First-principles data

GGA-PBEsol predicts that Ag3Cu5O4 (No. 8) ((001) biaxial strain, ε = +1.5%) has a longest distance from Ag to its first shell of neighbours of 2.120 Å and a strain normal to the (001) plane of -2.435 %. GGA-PBE predicts that AgAlLi2N2 (No. 31) (at 3 GPa) has a longest distance from Ag to its first shell of neighbours of 2.969 Å and a change in volume of -2.908 %. GGA-PBEsol predicts that AgAu2In (No. 25) has a longest distance from Ag to its first shell of neighbours of 2.958 Å. GGA-PBEsol predicts that AgCuMg (No. 74) (ε_[010] = +2%, uniaxial) has a longest distance from Ag to its first shell of neighbours of 3.068 Å and a mean transverse strain of -0.723 %. r²SCAN predicts that Ni3Ag2CuSn2 (Pmm2) has a longest distance from Ag to its first shell of neighbours of 3.165 Å. GGA-PBEsol predicts that Ag7In5 (No. 44) (ε_[100] = +1.6%, uniaxial) has a longest distance from Ag to its first shell of neighbours of 3.194 Å and a mean transverse strain of -0.467 %. r²SCAN predicts that Ag2Au3Sn (No. 12) ((001) biaxial strain, ε = -1%) has a longest distance from Ag to its first shell of neighbours of 3.556 Å and a strain normal to the (001) plane of 1.078 %. GGA-PBE predicts that Ag5CuGaSn (Pmm2) has a longest distance from Ag to its first shell of neighbours of 3.148 Å. GGA-PBEsol predicts that Ag4O5Te (No. 2) has a longest distance from Ag to its first shell of neighbours of 2.583 Å. GGA-PBE gives AgO (P21/c) (+1.6% biaxial strain in the (001) plane) a longest distance from Ag to its first shell of neighbours of 2.130 Å and a strain normal to the (001) plane of -1.436 %. r²SCAN gives Ag3Pd3Sn2 (No. 25) ((100) biaxial strain, ε = -2.4%) a longest distance from Ag to its first shell of neighbours of 2.984 Å and a strain normal to the (100) plane of 2.561 %. r²SCAN predicts that Ag6GaSb (No. 25) (ε_[100] = -0.75%, uniaxial) has a longest distance from Ag to its first shell of neighbours of 3.212 Å and a mean transverse strain of 0.310 %. r²SCAN gives Ag3In2Sn (No. 123) (ε_[100] = +2.25%, uniaxial) (remark: doubtful) a longest distance from Ag to its first shell of neighbours of 3.185 Å. GGA-PBEsol gives Ag3In3SbSn (No. 25) (ε_[010] = -1.2%, uniaxial) a longest distance from Ag to its first shell of neighbours of 3.163 Å and a mean transverse strain of 0.483 %. GGA-PBEsol predicts that Ag3LiO2 (No. 72) ((001) biaxial strain, ε = +2.25%) has a longest distance from Ag to its first shell of neighbours of 2.125 Å and a strain normal to the (001) plane of -1.447 %. GGA-PBEsol predicts that Ag9BiInSn (No. 38) (ε_[100] = +1.5%, uniaxial) has a longest distance from Ag to its first shell of neighbours of 3.091 Å and a mean transverse strain of -0.592 %.